Calculated properties

formula & symmetry & system & method & remark & result \\
\hline
tetragonal IrO2 (iridium dioxide) & #136 & vacancy-mediated migration of Bi, at an Ir lattice site with a paired Ir vacancy, rich limits bounded by the pure elements or by spontaneously forming vacancies, no competing compounds included & DFT (r2SCAN) & this method missed its lab check; diffusion in real samples may be far faster & activation energy of diffusion with equilibrium vacancies, Ir-rich 8.41 eV; activation energy of diffusion with equilibrium vacancies, O-rich 5.55 eV \\
hexagonal NbN (niobium mononitride) & #187 & vacancy-mediated migration of Ni, at a Nb lattice site with a paired Nb vacancy, rich limits bounded by the pure elements or by spontaneously forming vacancies, no competing compounds included & DFT (r2SCAN) & this method missed its lab check; diffusion in real samples may be far faster & activation energy of diffusion with equilibrium vacancies, Nb-rich 5.52 eV; activation energy of diffusion with equilibrium vacancies, N-rich 2.86 eV \\
NbSi2 & P6222 & Co migration by the vacancy mechanism, on Nb's site, paired with a vacancy of Nb, rich limits set by the pure elements or spontaneous vacancies, ignoring other compounds & RPBE on r2SCAN geometries & the same calculation in r2SCAN missed its lab check; an upper bound; diffusion in real samples may be far faster & activation energy of diffusion with equilibrium vacancies, Nb-rich 7.79 eV; activation energy of diffusion with equilibrium vacancies, Si-rich 6.21 eV \\
cubic AuAl2 (purple gold) & #225 & vacancy-mediated migration of vanadium, at an Al lattice site with a paired Al vacancy, rich limits bounded by the pure elements or by spontaneously forming vacancies, no competing compounds included & RPBE on r2SCAN geometries & the same calculation in r2SCAN missed its lab check; diffusion in real samples may be far faster & activation energy of diffusion with equilibrium vacancies, Au-rich 1.59 eV; activation energy of diffusion with equilibrium vacancies, Al-rich 2.22 eV \\
RuSi & Pm-3m & Mo migration by the vacancy mechanism, on Ru's site, paired with a vacancy of Ru, rich limits set by the pure elements or spontaneous vacancies, ignoring other compounds & RPBE on r2SCAN geometries & the same calculation in r2SCAN missed its lab check; may not be converged with the cell's size; an upper bound; diffusion in real samples may be far faster & activation energy of diffusion with equilibrium vacancies, Ru-rich 4.44 eV; activation energy of diffusion with equilibrium vacancies, Si-rich 3.97 eV \\
Nb2N & P-31m & Cd migration by the vacancy mechanism, on Nb's site, paired with a vacancy of Nb, rich limits set by the pure elements or spontaneous vacancies, ignoring other compounds & DFT (r2SCAN) & this method missed its lab check; diffusion in real samples may be far faster & activation energy of diffusion with equilibrium vacancies, Nb-rich 5.99 eV; activation energy of diffusion with equilibrium vacancies, N-rich 4.41 eV \\
hexagonal TaN (tantalum mononitride) & #189 & vacancy-mediated migration of Na, at a Ta lattice site with a paired Ta vacancy, rich limits bounded by the pure elements or by spontaneously forming vacancies, no competing compounds included & optB86b-vdW on r2SCAN geometries & the same calculation in r2SCAN missed its lab check; may not be converged with the cell's size; diffusion in real samples may be far faster & activation energy of diffusion with equilibrium vacancies, Ta-rich 7.30 eV; activation energy of diffusion with equilibrium vacancies, N-rich 4.62 eV \\
cubic RhAl (rhodium aluminide) & #221 & vacancy-mediated migration of vanadium, at an Al lattice site with a paired Al vacancy, rich limits bounded by the pure elements or by spontaneously forming vacancies, no competing compounds included & optB86b-vdW on r2SCAN geometries & the same calculation in r2SCAN missed its lab check; diffusion in real samples may be far faster & activation energy of diffusion with equilibrium vacancies, Rh-rich 2.68 eV; activation energy of diffusion with equilibrium vacancies, Al-rich 4.41 eV \\